DFT results

compound  space group  case  theory  result
InAl5SbAs5  P3m1  at 1 GPa  HSE  V/N 24.4 Å^3/atom
Zn3InAlSe6  R3  +3% biaxial strain in the (0001) plane  DFT-LDA  calculated energy gap 0.92 eV